DFT results

pristine monoclinic ZrO2(-111), surface Zr atom (bonded to 6 O, and to I of the adsorbate; 1.4 Å below the adsorbate-free surface's top heavy atom; one of 4 alike) beside intact adsorbed HfI4, surface concentration Γ = 0.75 nm⁻²
functional: PBEsol ΔSCF on r2SCAN+rVV10 geometries
remark: its lab check passed, but had no case like this; its calibration, in a metal, may not carry over; less sure for a transition metal in a compound
Zr 3d5/2 binding energy (referenced to the vacuum level of the adsorbate-free surface, calibrated to one measured line): 186.20 eV